DFT results

compound, symmetry, case, functional, mean Nb–neighbor distance (12 nearest neighbors) [angstrom]
Ti2TaNbSi2Ge2, Pmm2, 2 + 2 superlattice, GGA-PBE, 2.854